Calculated properties

GaAs (gallium(III) arsenide), interstitial nickel (Ni_i) by DD-RSH-CAM (remark: a lower state may be missing; a further charge may be stable; this method missed its lab check) → maximum stable charge state, q_max 2 e, lowest stable charge state 0.00 e
cubic yttrium(III) oxide [Ia-3, #206], interstitial tungsten (W_i) by r2SCAN with HSE06 band edges (remark: a lower state may be missing; a further charge may be stable) → maximum stable charge state, q_max 6 e, lowest stable charge state 0.00 e
zinc-blende AlP [F-43m], Ni on Al's site by HSE (remark: this method missed its lab check) → maximum stable charge state, q_max 0.00 e, lowest stable charge state -1 e
molybdenite (molybdenum(IV) sulfide) [P6_3/mmc, #194], hydrogen atom occupying a sulfur lattice site (H_S) by r2SCAN+rVV10 with HSE06 band edges (remark: this method missed its lab check) → maximum stable charge state, q_max 1 e, lowest stable charge state -1 e
ZnInGaO4 (IGZO) [R3m, #160], rhodium atom occupying a zinc lattice site (Rh_Zn) by r2SCAN with HSE06 band edges (remark: a further charge may be stable) → maximum stable charge state, q_max 3 e, lowest stable charge state 0.00 e
C (carbon) [Fd-3m, #227], substitutional bismuth impurity (Bi_C) by HSE (remark: this method missed its lab check) → maximum stable charge state, q_max 1 e
zinc-blende Ge0.5Si0.5 [F-43m, #216], rhenium atom occupying a germanium lattice site (Re_Ge) by HSE → maximum stable charge state, q_max 0.00 e, lowest stable charge state -1 e
anatase titania [I4_1/amd, #141], interstitial cobalt (Co_i) by DD-RSH-CAM (remark: a lower state may be missing; a further charge may be stable; this method missed its lab check) → maximum stable charge state, q_max 5 e, lowest stable charge state 0.00 e